Simulation summary

ordered Sc0.5Ga0.5N [P4/mmm, no. 123] by MACE-MPA-0 (machine-learned potential) -> highest Γ-point phonon frequency of the simulation cell 564.3 1/cm
Sr2TiSnO6 [Fm-3m, no. 225] by rigid-ion Morse (force field) -> highest Γ-point phonon frequency of the simulation cell 872.6 1/cm
ordered Li2Se0.5S0.5 [P4/mmm, no. 123] by PBE -> highest Γ-point phonon frequency of the simulation cell 482.9 1/cm, formation energy referenced to the Fm-3m phases of Li2S and Li2Se 6.757 meV/atom
Si4Sn3Ge [P-43m] by r²SCAN -> highest Γ-point phonon frequency of the simulation cell 366.6 1/cm, formation energy referenced to the F-43m phases of SiSn and SiGe 27.31 meV/atom